Q: What does r²SCAN give for an O atom (bonded to 1 In, 1 Ga and 1 Zn; 1.98 Å from the defect) at interstitial H (charge +1; as a hydroxyl; nearest metals In at 2.6 Å, In at 2.6 Å, In at 3.0 Å, Ga at 3.0 Å and Zn at 3.3 Å) in amorphous InGaZnO4 with a low mass density of 4.75 g cm⁻³ (remark: such values missed their lab check; a learned potential made the glass)?
A: The ¹⁷O NMR quadrupolar coupling parameter C_Q is -4.75 MHz and the EFG tensor asymmetry is 0.77.